Computed values

PBEsol run on B at the Σ5 (001) twist grain boundary in fcc Ir, one solute atom per 0.74 nm² (remark: the same calculation in r2SCAN missed its lab check) finished: minimum segregation energy over all sites, relative to an interstitial site in bulk Ir (negative if bound) = -1.49 eV